Calculated properties

Within WC, Cs3KV4N8 in P-4m2 is found to have an E_mix (ref. CsVN2 and KVN2, both Fd-3m) of -1.050 meV per atom.